| Formula | Space group | Functional | Result |
|---|---|---|---|
| CsTcF8 | P4/nmm | r2SCAN | mean Bader charge (Cs) 0.97 e; mean Bader charge (Tc) 3.12 e; mean Bader charge (F) -0.51 e |
| garnet-type Mn₃Fe₂Ge₃O₁₂ | - | r²SCAN+U | effective density of valence states at 300 K 2.2e+21 per cm³; distance to the next valence band of its spin 0.00 eV; distance to the valence top of the other spin 0.26 eV |